Crystal & Space group & System & Method & Result \\
\hline
cubic boron antimonide & - & - & r2SCAN+rVV10 & volumetric mass density 6.13 g/cm3; E_compound − E_competing phases 301 meV/atom; cohesive energy 4.22 eV/atom \\
Y3Se4 & Cmmm & spin-orbit: if heavy & r2SCAN meta-GGA & phonon-limited resistivity at room temperature along the most conductive direction (r2SCAN, with any spin-orbit correction) 27.93 μΩ-cm; r2SCAN electrical resistivity anisotropy ratio (max/min, including any SOC correction) 1.13; ρph(77 K) from Ziman's resistivity formula 4.74 μΩ-cm; d ln ρe-ph/dT at room temperature (r2SCAN, SOC-corrected where applicable) 0.358 % per K; r2SCAN Drude scattering time τ of electrons at room temperature, including any SOC correction 13.4 fs; r2SCAN plasma energy including any spin-orbit correction 3.51 eV \\